Crystal & Symmetry & Case & Method & Volume [Å³/atom] \\
\hline
B2S2O9 & C2 & at 6 GPa & r2SCAN+D3(BJ) & 9 \\